First-principles data

r²SCAN+rVV10 predicts that a surface Si atom (bonded to 3 Si, and to C of the adsorbate; 0.3 Å below the adsorbate-free surface's top heavy atom; one of 4 alike) beside intact adsorbed thiophene on bare Si(100) slab with p(2×2) dimer buckling (coverage 0.85 per nm²) has a d_min(Si–Si) of 2.31 Å, a max. Si-Si bond distance of 2.40 Å and a Si–C bond length to the adsorbate of 1.96 Å.